Computed values

r2SCAN gives N substituting for C (next to 6 Ti) in Ti3TaGa2C2 in P3m1 (1 in 8) a cell parameter a of 3.062 angstrom, a lattice parameter c of 13.41 angstrom, a doped-site bond distance d_avg, averaged over the 6 nearest neighbours of 2.096 angstrom and a volume change per atom of -0.702 %.
PET-OMAD-S (machine-learned potential) gives the neutral nitrogen vacancy (VN) in W2MoN3 in C2, No. 5 (supercell size: 36 atoms, reference: pure elements) a ΔEf of 0.76 eV.